DFT results

1. TaMo2C3 [P-6m2], S substituting for C (site 4 of 4), 16.7% S substitution: r2SCAN meta-GGA DOS within ~0.4 eV of E_F 0.186 states/eV per atom
2. Hf4Nb2C3N3 [Pm], neutral Nb vacancy (next to 4 C and 2 N), cell size N_atoms = 24: DFT (PBEsol) DOS within ~0.4 eV of E_F 0.189 states/eV per atom